First-principles data

GaB3N3As in P3m1 by DFT-PBEsol => B_0 216 GPa
BaNi2Cu3 in P6/mmm by DFT-PBEsol => B_0 103 GPa
BaSr3Hg4In4 in Pm by PET-OMat-S (machine-learned potential) => B_0 32 GPa
HfNb4 in R-3m by hybrid DFT (HSE06) => B_0 158 GPa
LiCdAlS3 in Cm by DFT-PBEsol => B_0 49 GPa
VWNbRu in F-43m by DFT (r2SCAN) => B_0 255 GPa
BiSbIn2S6 in Pm by DFT-PBEsol => B_0 26 GPa
Y2Cl2IBr3 in P1 by PET-OMat-S+D3(BJ) (machine-learned potential) => B_0 10 GPa
CdAgPO4 in I-4 by MACE-MPA-0 (machine-learned potential) => B_0 52 GPa
BaCaZn2Pb2 in P-3m1 by hybrid DFT (HSE06) => B_0 35 GPa
InAl5As6 in C222 by DFT-PBEsol => B_0 69 GPa
PbCd3S4 in Cm by DFT-PBEsol => B_0 38 GPa
Pd3CuAu2In6 in R-3 by MACE-MPA-0 (machine-learned potential) => B_0 71 GPa
In4Au4BiSb3 in P-43m by MACE-MPA-0 (machine-learned potential) => B_0 58 GPa
Lu5Co4Cu in P4/mmm by PET-OMat-S (machine-learned potential) => B_0 92 GPa
Ca3AlN3 in P4/mmm by DFT-PBEsol => B_0 79 GPa
Cu6In2N in Fm-3m by DFT-PBEsol => B_0 133 GPa
YRu2GeP in I4mm by DFT-PBEsol => B_0 168 GPa
NaIrS2 in R3m by PET-OMat-S (machine-learned potential) => B_0 72 GPa
RbKCl2 in Fm-3m by PET-MAD-S 1.6 (machine-learned potential) => B_0 20 GPa; vs experimental value: K0.5Rb0.5Cl (alloy, rock salt, Fm-3m): bulk modulus 16.9 GPa (300 K, adiabatic, from single-crystal constants, resonance)
Ba2LaAgF8 in I4/mmm by DFT-PBEsol => B_0 64 GPa
Zn7S5Te2 in R3m by DFT-PBEsol => B_0 67 GPa
Mg2GeSiP4 in I-4 by DFT-PBEsol => B_0 72 GPa
Zr2N2O in I4/mmm by PET-OMAD-S (machine-learned potential) => B_0 152 GPa
NbAl5 in Amm2 by DFT-PBEsol => B_0 108 GPa
CoPdNi2 in R3m by DFT-PBEsol => B_0 219 GPa
Zr3CoNi2Al3 in P-62m by DFT-PBEsol => B_0 150 GPa
TaTiPd2Cu2Al2 in P-4m2 by PET-MAD-S 1.6 (machine-learned potential) => B_0 161 GPa
LaAuSb in P63mc by MACE-MPA-0 (machine-learned potential) => B_0 51 GPa
Cs2K2BeAs2 in R-3m by PET-MAD-S 1.6 (machine-learned potential) => B_0 16 GPa
Ti2Ge5C7 in R3m by PET-OMat-S+D3(BJ) (machine-learned potential) => B_0 167 GPa
Zr6SnSi in Pm-3 by DFT-PBEsol => B_0 114 GPa